DFT results

| Compound | Symmetry | System | Functional | Mean atomic volume [A^3/atom] |
|---|---|---|---|---|
| AgSbP2Se6 | No. 163 | spin-restricted | r2SCAN meta-GGA | 27 |
| Cr2Ru2C | P63/mmc | - | r2SCAN meta-GGA | 11 |
| Lu2NpSc2Pt5 | No. 63 | - | r2SCAN meta-GGA | 20 |
| CoZnAl2 | P42nm | - | r2SCAN meta-GGA | 15 |